First-principles data

crystal  space group  case  functional  remark  result
AlCTa$_2$  P6$_3$/mmc  B bound to the Al vacancy, B adjacent to 4 Al and 6 Ta  DFT-r2SCAN  rough, from a coarse k-mesh  relaxation volume -6.7 Å³
hydroxylated ZrO$_2$($\bar{1}$11) (monoclinic) bearing 2.3 terminal OH/nm², 2.3 bridging OH/nm² and 2.3 H$_2$O/nm²  -  etch step HF(g) → F (on 1 Zr) + H (on 1 O) (HF splitting its H-F bond, starting over Zr and O), periodic slab with a lateral area of 1.33 nm²  RPBE//r2SCAN+rVV10  not checked against measurements  adsorption energy before reaction (negative if bound) -0.34 eV; reaction energy (from the separated reactants to the product) -0.88 eV; energy of the same dissociation (from the separated reactants to its lowest product found, which may be bonded otherwise than in the equation) -0.93 eV
a-InGaZnO (In:Ga:Zn = 3:2:1)  -  O atom (bonded to 2 Ga and 1 Zn; 2.81 Å from the defect) at an O vacancy holding one H (charge -1; as H on metal; the missing O was bonded to 2 In, 1 Ga and 1 Zn; nearest metals Ga at 1.9 Å, Zn at 2.1 Å, In at 2.2 Å, In at 2.4 Å and In at 3.6 Å)  DFT-r2SCAN  such values missed their lab check; a learned potential made the glass; it may ionize in a larger cell; metals trap two of the electrons, and in HSE06 such forms are almost never as stable as charge +1  quadrupole coupling C_Q of ¹⁷O 5.98 MHz; field-gradient asymmetry η 0.24
lone Al ad-atom on Mg(0001)  -  -  transition-state theory on PBEsol with r2SCAN+rVV10's prefactor  the same calculation in r2SCAN+rVV10 missed its lab check on barriers; only a scale, as the barrier is under 3 kT  rate per path of hopping in the easiest direction (25 °C) 1.3e+12 s⁻¹; rate per path of hopping in the easiest direction (100 °C) 1.5e+12 s⁻¹; rate per path of hopping in the easiest direction (250 °C) 1.7e+12 s⁻¹; rate per path of hopping in the easiest direction (400 °C) 1.8e+12 s⁻¹
CHC(O)O(a) → CHCO(a) + O(a) on the Ir(100) facet  -  -  rev-vdW-DF2  this method missed its lab check; no saddle was found on the path  energy of the proposed path's top above the adsorbed reactant 0.57 eV
gas-phase protolysis SiH(CH3)3 + CH3C(O)OH → Si(CH3)3(OC(CH3)(O)) + H2  -  -  PBE0-D3(BJ)//ωB97X-D3(BJ)  -  reaction enthalpy at 298 K -88.7 kJ/mol
amorphous In-Ga oxide (In:Ga = 1:1)  -  O atom (bonded to 3 In and 1 Ga; 3.49 Å from the defect) at an O vacancy (charge 0; the missing O was bonded to 3 Ga; nearest metals Ga at 1.5 Å, Ga at 1.6 Å, Ga at 2.4 Å, In at 3.4 Å and Ga at 3.4 Å)  DFT-r2SCAN  such values missed their lab check; a learned potential made the glass  quadrupole coupling C_Q of ¹⁷O -2.24 MHz; field-gradient asymmetry η 0.74
bare GaP(110)  -  etch step *GaCl + Cl2(g) → *GaCl-Cl + Cl (on 1 P), where Cl is shared with Ga (Cl2 splitting its Cl-Cl bond; once the site has reacted with 1 Cl2), 1.25 nm² cell  r2SCAN+rVV10  charges from the smooth valence density  total Bader charge of the atoms that came from the gas (with the products adsorbed) -1.14 e